DFT results

orthorhombic ordered Mg₀.₇₅Cd₀.₂₅S [Pmn2₁] | r2SCAN+rVV10 | crystallographic density Dx: 2.83 g/cm³ | energy relative to competing phases: 36 meV per atom | atomisation energy per atom: 3.81 eV/atom
monoclinic Nd₄Cu₂O₇ [C2/m] | r2SCAN+U+rVV10 | crystallographic density Dx: 7.12 g/cm³ | energy relative to competing phases: 25 meV per atom
SrBi2O6 [P-31m] | r2SCAN+rVV10 | crystallographic density Dx: 7.03 g/cm³ | energy relative to competing phases: 34 meV per atom | atomisation energy per atom: 4.23 eV/atom
orthorhombic PtGeS [Pca2₁] | DFT-r2SCAN | crystallographic density Dx: 9.70 g/cm³ | energy relative to competing phases: -213 meV per atom | atomisation energy per atom: 4.85 eV/atom
orthorhombic Nb₃B₃C [Cmcm] | r2SCAN+rVV10 | crystallographic density Dx: 7.34 g/cm³ | energy relative to competing phases: 3 meV per atom | atomisation energy per atom: 7.48 eV/atom | density of states at the Fermi level: 0.22 per eV per atom
Sr4Ag3Mn2O4S4 [Ibam] | DFT-r2SCAN | crystallographic density Dx: 5.40 g/cm³ | energy relative to competing phases: 42 meV per atom | atomisation energy per atom: 4.55 eV/atom | density of states at the Fermi level: 0.04 per eV per atom
rhombohedral Cu₃RuO₆ [R3̄] | DFT-r2SCAN | crystallographic density Dx: 6.40 g/cm³ | energy relative to competing phases: 79 meV per atom | atomisation energy per atom: 4.26 eV/atom | density of states at the Fermi level: 0.29 per eV per atom
MgRu2P [Cmcm] | DFT-r2SCAN | crystallographic density Dx: 7.49 g/cm³ | energy relative to competing phases: 14 meV per atom | atomisation energy per atom: 4.93 eV/atom | density of states at the Fermi level: 0.43 per eV per atom
trigonal Tl₂SnAs₂Se₆ [P3̄] | r2SCAN+rVV10 | crystallographic density Dx: 6.14 g/cm³ | energy relative to competing phases: -13 meV per atom | atomisation energy per atom: 3.10 eV/atom
hexagonal Mn₂Co₃Si [P6₃/mmc] | DFT-PBEsol | crystallographic density Dx: 7.89 g/cm³ | energy relative to competing phases: 129 meV per atom | density of states at the Fermi level: 0.88 per eV per atom
rhombohedral LiMnCl₃ [R3̄] | r2SCAN+U+rVV10 | crystallographic density Dx: 2.76 g/cm³ | energy relative to competing phases: 9 meV per atom
orthorhombic K₂S₅ [P2₁2₁2₁] | r2SCAN+rVV10 | crystallographic density Dx: 2.23 g/cm³ | energy relative to competing phases: -11 meV per atom | atomisation energy per atom: 3.18 eV/atom; vs measured: density 2.128 g/cm³
orthorhombic SrZn₂O₃ [Cmc2₁] | DFT-r2SCAN | crystallographic density Dx: 5.21 g/cm³ | energy relative to competing phases: 23 meV per atom | atomisation energy per atom: 4.28 eV/atom
hexagonal NdIr₃B₂ [P6/mmm] | DFT-r2SCAN | crystallographic density Dx: 15.00 g/cm³ | energy relative to competing phases: 31 meV per atom | density of states at the Fermi level: 0.36 per eV per atom
Fe3NiP2 [Pmm2] | DFT-r2SCAN | crystallographic density Dx: 7.21 g/cm³ | energy relative to competing phases: 17 meV per atom | atomisation energy per atom: 4.60 eV/atom | density of states at the Fermi level: 0.36 per eV per atom
tetragonal CaDy₄Zn₅ [P4/mmm] | DFT-r2SCAN | crystallographic density Dx: 7.47 g/cm³ | energy relative to competing phases: 4 meV per atom | density of states at the Fermi level: 0.88 per eV per atom